First-principles data

According to r2SCAN+rVV10, a surface Si atom (bonded to 3 O, and to O of the adsorbate; 2.1 Å below the adsorbate-free surface's top heavy atom) beside reacted CO2 (turned into C2H3O2 (with CH3 from the slab, on Si)) on amorphous SiO₂ with 4.1 Si-CH₃ groups/nm² (coverage 0.69 per nm²) (remark: one small patch, and a learned potential made the glass; other products may be lower) has a shortest Si-O bond distance of 1.59 angstrom, a longest Si–O bond length of 1.64 angstrom and a substrate–adsorbate bond distance d(Si–O) of 1.65 angstrom.